DFT results

rhombohedral TiNbMo4Ru2 (No. 166), (10-10)-oriented surface, 5.1 Å film
functional: DFT (r2SCAN)
average distance from each atom to its closest neighbor: 2.468 angstrom
extent of the slab's atomic coordinates along the surface normal: 4.651 angstrom
shortest interatomic distance d_min: 2.322 angstrom

MgLaY (I4mm), (100) surface, 7.5 Å film
functional: DFT (r2SCAN)
average distance from each atom to its closest neighbor: 3.283 angstrom
extent of the slab's atomic coordinates along the surface normal: 5.760 angstrom
shortest interatomic distance d_min: 3.221 angstrom

tetragonal FeCo4Al3 (No. 123), (110)-oriented surface, 6.0 Å film
functional: DFT-PBEsol
average distance from each atom to its closest neighbor: 2.393 angstrom
extent of the slab's atomic coordinates along the surface normal: 4.227 angstrom
shortest interatomic distance d_min: 2.336 angstrom

orthorhombic Zr2CrN3 (No. 71), (010)-oriented surface, 9.0 Å film
functional: DFT (r2SCAN)
average distance from each atom to its closest neighbor: 2.157 angstrom
extent of the slab's atomic coordinates along the surface normal: 6.940 angstrom
shortest interatomic distance d_min: 2.100 angstrom

orthorhombic Cs2PdS2 (No. 71), (010)-oriented surface, 7.4 Å film
functional: hybrid DFT (HSE06)
average distance from each atom to its closest neighbor: 2.713 angstrom
extent of the slab's atomic coordinates along the surface normal: 5.797 angstrom
shortest interatomic distance d_min: 2.385 angstrom

tetragonal Mg3IrAu2 (No. 123), (110)-oriented surface, 13.4 Å film
functional: DFT (r2SCAN)
average distance from each atom to its closest neighbor: 2.727 angstrom
extent of the slab's atomic coordinates along the surface normal: 11.27 angstrom
shortest interatomic distance d_min: 2.604 angstrom

orthorhombic In3Al2As4Sb (No. 44), (010)-oriented surface, 8.5 Å film
functional: hybrid DFT (HSE06)
average distance from each atom to its closest neighbor: 2.554 angstrom
extent of the slab's atomic coordinates along the surface normal: 7.098 angstrom
shortest interatomic distance d_min: 2.432 angstrom

orthorhombic Rh5Al (No. 65), (100)-oriented surface, 11.3 Å film
functional: DFT (r2SCAN)
average distance from each atom to its closest neighbor: 2.622 angstrom
extent of the slab's atomic coordinates along the surface normal: 9.426 angstrom
shortest interatomic distance d_min: 2.570 angstrom

monoclinic CoCu2Al4 (No. 8), (010)-oriented surface, 6.9 Å film
functional: DFT-PBEsol
average distance from each atom to its closest neighbor: 2.442 angstrom
extent of the slab's atomic coordinates along the surface normal: 5.587 angstrom
shortest interatomic distance d_min: 2.329 angstrom

hexagonal La2Cu3Al (No. 194), (10-10)-oriented surface, 9.6 Å film
functional: DFT (r2SCAN)
average distance from each atom to its closest neighbor: 2.676 angstrom
extent of the slab's atomic coordinates along the surface normal: 8.242 angstrom
shortest interatomic distance d_min: 2.472 angstrom

HfZrTa2Si2, (100) slab, about 8 Å thick, with Ti for the outermost Ta
functional: DFT-PBEsol
average distance from each atom to its closest neighbor: 2.679 angstrom
height difference Δz between the highest and lowest atoms: 6.101 angstrom
nearest-neighbor distance between a substituted site and the rest of the film: 2.715 angstrom

tetragonal In2GeS (No. 122), (110)-oriented surface, 8.5 Å film
functional: hybrid DFT (HSE06)
average distance from each atom to its closest neighbor: 2.585 angstrom
extent of the slab's atomic coordinates along the surface normal: 7.484 angstrom
shortest interatomic distance d_min: 2.547 angstrom

cristobalite-type germanium dioxide (No. 92), (100)-oriented surface, 10.0 Å film
functional: hybrid DFT (HSE06)
average distance from each atom to its closest neighbor: 1.737 angstrom
extent of the slab's atomic coordinates along the surface normal: 7.109 angstrom
shortest interatomic distance d_min: 1.720 angstrom

Cs2PbCl2At2 (I4/mmm), (100) surface, 8.5 Å film
functional: hybrid DFT (HSE06)
average distance from each atom to its closest neighbor: 3.197 angstrom
extent of the slab's atomic coordinates along the surface normal: 5.772 angstrom
shortest interatomic distance d_min: 2.772 angstrom

trigonal Rh2Pt7 (No. 162), (10-10)-oriented surface, 8.2 Å film
functional: DFT (r2SCAN)
average distance from each atom to its closest neighbor: 2.646 angstrom
extent of the slab's atomic coordinates along the surface normal: 6.722 angstrom
shortest interatomic distance d_min: 2.565 angstrom

cubic BaAgSi (No. 198), (001)-oriented surface, 6.8 Å film
functional: DFT (r2SCAN)
average distance from each atom to its closest neighbor: 2.746 angstrom
extent of the slab's atomic coordinates along the surface normal: 5.800 angstrom
shortest interatomic distance d_min: 2.403 angstrom

LaRhGe, (11-20) film, about 8 Å thick (on the ordered crystal's own axes), with Sn for the outermost Ge
functional: DFT-PBEsol
average distance from each atom to its closest neighbor: 2.651 angstrom
height difference Δz between the highest and lowest atoms: 7.530 angstrom
nearest-neighbor distance between a substituted site and the rest of the film: 2.633 angstrom

tetragonal MoCo2Al (No. 123), (110)-oriented surface, 5.7 Å film
functional: DFT (r2SCAN)
average distance from each atom to its closest neighbor: 2.446 angstrom
extent of the slab's atomic coordinates along the surface normal: 4.176 angstrom
shortest interatomic distance d_min: 2.381 angstrom

TiTaWAl (P4mm), (110) surface, 9.2 Å film
functional: DFT (r2SCAN)
average distance from each atom to its closest neighbor: 2.695 angstrom
extent of the slab's atomic coordinates along the surface normal: 7.474 angstrom
shortest interatomic distance d_min: 2.624 angstrom

ScRhAs (Pnma), (001) surface, 11.2 Å film
functional: DFT (r2SCAN)
average distance from each atom to its closest neighbor: 2.560 angstrom
extent of the slab's atomic coordinates along the surface normal: 9.942 angstrom
shortest interatomic distance d_min: 2.397 angstrom

orthorhombic CsRbAuP (No. 40), (010)-oriented surface, 15.2 Å film
functional: DFT (r2SCAN)
average distance from each atom to its closest neighbor: 2.885 angstrom
extent of the slab's atomic coordinates along the surface normal: 16.24 angstrom
shortest interatomic distance d_min: 2.346 angstrom

tetragonal ZrIn2Al (No. 139), (100)-oriented surface, 6.2 Å film
functional: DFT (r2SCAN)
average distance from each atom to its closest neighbor: 2.941 angstrom
extent of the slab's atomic coordinates along the surface normal: 4.460 angstrom
shortest interatomic distance d_min: 2.817 angstrom

tetragonal Sc2Zn (No. 139), (100)-oriented surface, 4.9 Å film
functional: DFT (r2SCAN)
average distance from each atom to its closest neighbor: 2.864 angstrom
extent of the slab's atomic coordinates along the surface normal: 3.333 angstrom
shortest interatomic distance d_min: 2.844 angstrom

cubic tin dioxide (No. 227), (001)-oriented surface, 4.5 Å film
functional: DFT (r2SCAN)
average distance from each atom to its closest neighbor: 2.042 angstrom
extent of the slab's atomic coordinates along the surface normal: 2.598 angstrom
shortest interatomic distance d_min: 2.010 angstrom

Zr2MoSi6 (C222), (001) surface, 13.4 Å film
functional: DFT (r2SCAN)
average distance from each atom to its closest neighbor: 2.572 angstrom
extent of the slab's atomic coordinates along the surface normal: 11.38 angstrom
shortest interatomic distance d_min: 2.516 angstrom

orthorhombic V2AuS4 (No. 44), (100)-oriented surface, 4.7 Å film
functional: DFT (r2SCAN)
average distance from each atom to its closest neighbor: 2.224 angstrom
extent of the slab's atomic coordinates along the surface normal: 3.566 angstrom
shortest interatomic distance d_min: 2.119 angstrom

Ru3Ir2NiAl2 (P4/mmm), (110) surface, 3.9 Å film
functional: DFT (r2SCAN)
average distance from each atom to its closest neighbor: 2.500 angstrom
extent of the slab's atomic coordinates along the surface normal: 2.195 angstrom
shortest interatomic distance d_min: 2.458 angstrom

TiS2I2 (C2/m), sheet, 2 layers
functional: r2SCAN+D3(BJ)
average distance from each atom to its closest neighbor: 2.435 angstrom
height difference Δz between the highest and lowest atoms: 10.73 angstrom
mean interlayer distance: 6.887 angstrom

rhombohedral NaLuO2 (No. 166), (10-10)-oriented surface, 4.8 Å film
functional: DFT (r2SCAN)
average distance from each atom to its closest neighbor: 2.098 angstrom
extent of the slab's atomic coordinates along the surface normal: 5.048 angstrom
shortest interatomic distance d_min: 1.956 angstrom

tetragonal PdAuAl4 (No. 123), (101)-oriented surface, 13.7 Å film
functional: DFT (r2SCAN)
average distance from each atom to its closest neighbor: 2.534 angstrom
extent of the slab's atomic coordinates along the surface normal: 11.53 angstrom
shortest interatomic distance d_min: 2.496 angstrom

tetragonal IrPdGe (No. 129), (100)-oriented surface, 3.8 Å film
functional: DFT (r2SCAN)
average distance from each atom to its closest neighbor: 2.489 angstrom
extent of the slab's atomic coordinates along the surface normal: 2.057 angstrom
shortest interatomic distance d_min: 2.484 angstrom

tetragonal PrCu2Sn2 (No. 129), (100)-oriented surface, 6.6 Å film
functional: DFT-PBEsol
average distance from each atom to its closest neighbor: 2.655 angstrom
extent of the slab's atomic coordinates along the surface normal: 5.139 angstrom
shortest interatomic distance d_min: 2.434 angstrom